[r²SCAN] YCoSi (#129), neutral Si_Co, 24-atom cell, from the pure elements (remark: doubtful): formation energy = 0.72 eV